DFT results

We ran DFT-LDA on HgIn2S4 thiospinel (remark: doubtful: it includes the strain energy of another functional's geometry) and found that its enthalpy of formation is -0.60 eV/atom.
When PrFe4Ni5Sn2 (P4/mbm) is calculated with GGA-PBE, the enthalpy of formation is -0.11 eV/atom.
We ran GGA-PBE on rock-salt HfC (Fm-3m) and found that its enthalpy of formation is -0.99 eV/atom. Measurements on HfC (Fm-3m) find a formation enthalpy of -52.3 kcal/mol (298 K).
We ran rSCAN on Ta3Si5C8 (P-4) and found that its enthalpy of formation is 0.03 eV/atom.